* InGaZnO4 quenched into the amorphous state at 3 K ps⁻¹, O atom (bonded to 2 In and 2 Zn; 2.96 Å from the defect) at an O vacancy (charge +2; the missing O was bonded to 2 In, 1 Ga and 1 Zn; nearest metals In at 2.3 Å, Zn at 2.4 Å, In at 2.4 Å, Ga at 2.7 Å and Zn at 3.2 Å): HSE06 on r²SCAN geometries (remark: such values missed their lab check; a learned potential made the glass) C_Q(¹⁷O) -2.80 MHz